Simulation summary

Within HSE, monoclinic Ti2Si2O7 (No. 12) is found to have a bulk modulus in HSE06 of 179 GPa, a shear modulus in HSE06 of 75 GPa and a Young's modulus in HSE06 of 198 GPa. monoclinic Ra3La4O9 (No. 9) was studied in HSE, where its bulk modulus in HSE06 equals 57 GPa, its shear modulus in HSE06 equals 31 GPa and its Young's modulus in HSE06 equals 79 GPa. AgCuHgGeTe4 (I-4) was studied in HSE, where its bulk modulus in HSE06 equals 46 GPa, its shear modulus in HSE06 equals 19 GPa and its Young's modulus in HSE06 equals 50 GPa. orthorhombic CuGeO3 was studied in HSE (remark: relaxed again to an a axis 10% longer than its try's), where its bulk modulus in HSE06 equals 29 GPa, its shear modulus in HSE06 equals 21 GPa and its Young's modulus in HSE06 equals 50 GPa. Experimentally, it has a bulk modulus of 39.5 GPa (orthorhombic, hydrostatic pressure medium, high-pressure X-ray diffraction).